First-principles data

Within DD-PBE0 on HSE06 geometries, an Os atom occupying a Hf lattice site in monoclinic hafnium(IV) oxide (charge +2, spin 1, about C1 symmetry, nucleus: O with 1 Os at 1.93 Å and 2 Hf at 2.17 to 2.19 Å, 1.93 Å from the atom with the most spin) is found to have a ¹⁷O hyperfine coupling (Axx + Ayy + Azz)/3 of -6.19 MHz, a uniaxial hyperfine constant b of the oxygen-17 nucleus (A∥ = a + 2b) of -10.9 MHz, a CQ(¹⁷O) of -6.00 MHz and a Voronoi spin population of the atom of 0.182 electrons.

Within HSE, substitutional Se on the S site in a freestanding puckered GeS monolayer (remark: such sites, shapes and spins missed their lab check) is found to have a net magnetic moment from spin at q = -2 of 0.0 μB, a dNN(Se–Ge), q = -2 of 2.51 Å and a Bader charge on Se (q = -2) of -0.75 e.

Within binary-encounter-Bethe (BEB) theory on G0W0 levels//ωB97X-D3(BJ), gaseous (CH2SiH3)2 (name: 1,4-disilabutane) (remark: this method missed its lab check) is found to have a peak electron-impact total ionization cross section (TICS) of 14.8 Å².

Within HSE, a Se atom occupying a P lattice site in gallium monophosphide (in its lowest form at each charge) (remark: not checked against measurements) is found to have an isotropic elastic dipole in charge state +1 with the Fermi level at the VBM (positive for lattice expansion) of 4.2 eV.

the reaction Al(CH3)Cl* → AlCl* + CH3* on Rh(100) was studied in optB88-vdW//rev-vdW-DF2 (remark: this method puts whole depositions too far uphill), where its ΔE_rxn (species adsorbed separately) equals -0.37 eV.

Within HSE, Ir on Si's site in 4H-SiC [P63mc] (4H polytype, charge -2, spin 3/2, on the hexagonal site of Si, about C3v symmetry, nucleus: C with 3 Si at 1.82 to 1.83 Å and 1 Ir at 2.06 Å, 2.06 Å from the atom with the most spin, mean of 3 alike) is found to have a carbon-13 contact hyperfine coupling of -0.62 MHz, a ¹³C anisotropic hyperfine parameter b (A∥ = a + 2b) of 2.93 MHz, a Voronoi spin population of the atom of 0.172 electrons, a s-orbital spin population in the atom's PAW sphere of 0.002 electrons and an integrated p spin density inside the atomic PAW sphere of 0.063 electrons.

Within LAK with a full core hole on r2SCAN geometries, an O atom (of a hydroxyl; neighbours Ga at 1.89 Å (which has 4 O), Ga at 2.03 Å (6 O); H at 0.974 Å; 0.97 Å from the defect) at interstitial H (charge +1; as a hydroxyl; nearest metals Ga at 2.3 Å, Ga at 2.5 Å, Ga at 2.5 Å, Ga at 2.7 Å and Ga at 3.2 Å) in amorphous In-Ga oxide (In:Ga = 1:5) (1 eV broadening, energy scale calibrated to ZnO's measured peak) (remark: such values missed their lab check; a learned potential made the glass) is found to have a photon energy at which the O K-edge absorption cross section first reaches 0.25 Mb of 534.14 eV, an O K-edge XAS intensity-weighted average energy (IWAE, 528–548 eV) of 539.58 eV, an O K-edge XANES peak energy (peak 1 of 3) of 536.0 eV, an O K-edge NEXAFS peak energy (2nd peak out of 3) of 540.6 eV and an energy position of peak 3 of 3 in the O K-edge absorption spectrum of 543.7 eV.

The reaction Zn* + 2 Cl* + H2O(g) → Zn vacancy + ZnCl(OH)(g) + HCl(g) at a top Zn atom (originally bonded to 4 Cl) on δ-ZnCl₂ cut to expose its (100) plane (1.82 nm² cell) was studied in rev-vdW-DF2//r2SCAN+rVV10 (remark: r2SCAN+rVV10 missed its lab check on which materials etch), where its net reaction energy per atom removed equals 3.11 eV.

An O atom (bonded to 1 In and 2 Ga; 2.51 Å from the defect) at an O vacancy (charge +2; the missing O was bonded to 3 Ga; nearest metals Ga at 2.0 Å, Ga at 2.2 Å, Ga at 2.3 Å, Ga at 3.2 Å and In at 3.5 Å) in amorphous ternary oxide containing indium and gallium in a mole ratio of 1 to 1 was studied in LAK on r2SCAN geometries (remark: such values missed their lab check; a learned potential made the glass), where its ¹⁷O quadrupolar coupling constant C_Q equals 5.70 MHz.

Within r2SCAN with a full core hole, an O atom (neighbours Ga at 1.81 Å (which has 4 O), Ga at 1.85 Å (4 O), Zn at 1.93 Å (4 O)) in amorphous ternary oxide containing gallium and zinc in a mole ratio of 2 to 1 (defect-free, quenched sample 1, 1 eV broadening, energy scale calibrated to ZnO's measured peak) (remark: not checked against measurements; a learned potential made the glass) is found to have an O K-edge XAS peak cross-section (1st of 3 peaks) of 1.34 Mb, an O K-edge absorption cross section at the 2nd of 3 peaks of 0.42 Mb and an absolute height of the 3rd of 3 oxygen K-edge absorption peaks of 0.45 Mb.

The reaction GeH3* → GeH2* + H* (decomposition of an adsorbed fragment; the group's H moves to a surface Ge atom that is three or more bonds from its site) at the two atoms of one dimer (Ge-GeH3 and Ge-H) on otherwise clean Ge(001)-(2×1) surface (2.56 nm² cell) was studied in r2SCAN+rVV10, where its ΔZPE of reaction equals -0.03 eV.

Within HSE, the F-La pair (F_O–La_Hf) in hafnium zirconate [No. 7] (polar orthorhombic phase, Hf and Zr in alternate (001) planes, charge -1, spin 1/2, on the O site with 1 Hf and 2 Zr at a mean 2.11 Å, about C1 symmetry, nucleus: O with 2 Zr at 2.06 to 2.23 Å, 1 Hf at 2.15 Å and 1 La at 2.82 Å, 2.23 Å from the atom with the most spin) is found to have an integrated p spin density inside the atomic PAW sphere of 0.016 electrons.